Simulation summary

r2SCAN run on Fe3 Ni3 S3 Se5 in #8 finished: ρ = 5.46 g cm⁻³, cohesive energy E_c = 3.96 eV/atom, total DOS at the Fermi energy = 0.337 per eV per atom
r2SCAN run on Ir1 Ni2 Re2 in #63 finished: ρ = 17.56 g cm⁻³, cohesive energy E_c = 6.39 eV/atom, total DOS at the Fermi energy = 0.51 per eV per atom
r2SCAN run on Ga2 Os1 Sc1 in #123 finished: ρ = 9.62 g cm⁻³, cohesive energy E_c = 4.76 eV/atom, total DOS at the Fermi energy = 0.44 per eV per atom
r2SCAN run on As1 C1 Zr2 in #166 finished: ρ = 6.80 g cm⁻³, signed distance to the hull of all other phases (positive above) = 63 meV/atom, cohesive energy E_c = 6.57 eV/atom, total DOS at the Fermi energy = 0.36 per eV per atom
r2SCAN run on Os4 W1 in #11 finished: ρ = 21.82 g cm⁻³, cohesive energy E_c = 8.12 eV/atom, total DOS at the Fermi energy = 0.72 per eV per atom
PBE run on disilver selenide in #216 finished: ρ = 1.57 g cm⁻³, signed distance to the hull of all other phases (positive above) = 192 meV/atom, cohesive energy E_c = 2.46 eV/atom; vs experiment: Ag2Se (P212121): density = 8.216 g/cm³ (288 K), cohesive energy = 2.91 eV per atom (heats of formation)
r²SCAN+U run on F1 Ni2 O4 V1 in #141 finished: ρ = 4.29 g cm⁻³
r²SCAN+D4 run on TiI3Br in Pc finished: ρ = 4.56 g cm⁻³, signed distance to the hull of all other phases (positive above) = 27 meV/atom
PBE+U run on Fe2 O5 V1 in #15 finished: ρ = 3.96 g cm⁻³
PBE run on Cl5 Ga1 Tl4 in #166 finished: ρ = 5.29 g cm⁻³, cohesive energy E_c = 2.76 eV/atom
r²SCAN+U+rVV10 run on rubidium tetrachloroferrate(III) in #38 finished: ρ = 2.77 g cm⁻³
r²SCAN+rVV10 run on As2 Li1 Lu1 Zn1 in #156 finished: ρ = 6.86 g cm⁻³, signed distance to the hull of all other phases (positive above) = 41 meV/atom, cohesive energy E_c = 3.81 eV/atom
r2SCAN run on C1 Cu3 Re4 in #187 finished: ρ = 15.46 g cm⁻³, signed distance to the hull of all other phases (positive above) = 163 meV/atom, cohesive energy E_c = 6.05 eV/atom, total DOS at the Fermi energy = 0.48 per eV per atom
rev-vdW-DF2 run on cyclooctasulfur oxide in #29 finished: ρ = 2.16 g cm⁻³, signed distance to the hull of all other phases (positive above) = 43 meV/atom; vs experiment: density = 2.13 g/cm³
r2SCAN run on lithium aluminum disulfide in #92 finished: ρ = 1.99 g cm⁻³, signed distance to the hull of all other phases (positive above) = 31 meV/atom, cohesive energy E_c = 4.21 eV/atom
r²SCAN+rVV10 run on Sb2S3 in P21/m finished: ρ = 4.10 g cm⁻³, signed distance to the hull of all other phases (positive above) = 48 meV/atom, cohesive energy E_c = 3.24 eV/atom; vs experiment: Sb2S3 (Pnma): cohesive energy = 3.12 eV per atom (heats of formation); Sb2S3 (stibnite, Pnma): density = 4.6276 g/cm³ (298 K, X-ray diffraction)
rev-vdW-DF2 run on Ba2 Br3 Se1 in #2 finished: ρ = 4.76 g cm⁻³, signed distance to the hull of all other phases (positive above) = 23 meV/atom
r²SCAN+rVV10 run on Al2 S5 Zn2 in #156 finished: ρ = 3.34 g cm⁻³, cohesive energy E_c = 3.95 eV/atom
r²SCAN+U run on Cr1 F6 W1 in #148 finished: ρ = 5.62 g cm⁻³, signed distance to the hull of all other phases (positive above) = -25 meV/atom
r2SCAN run on Ir3 Y5 in #193 finished: ρ = 9.07 g cm⁻³, signed distance to the hull of all other phases (positive above) = 49 meV/atom, cohesive energy E_c = 6.03 eV/atom, total DOS at the Fermi energy = 0.59 per eV per atom
r²SCAN+rVV10 run on Lu3 O6 Y1 in #11 finished: ρ = 9.81 g cm⁻³, signed distance to the hull of all other phases (positive above) = 77 meV/atom, cohesive energy E_c = 7.36 eV/atom
r2SCAN run on Ba3 Lu2 O6 in #139 finished: ρ = 7.20 g cm⁻³, signed distance to the hull of all other phases (positive above) = 16 meV/atom, cohesive energy E_c = 6.16 eV/atom
r2SCAN run on Cs18 Cu5 O6 Te6 in #2 finished: ρ = 4.13 g cm⁻³, signed distance to the hull of all other phases (positive above) = 29 meV/atom, cohesive energy E_c = 2.93 eV/atom
r²SCAN+U run on Ce1 F6 Ni1 in #148 finished: ρ = 4.32 g cm⁻³, signed distance to the hull of all other phases (positive above) = 42 meV/atom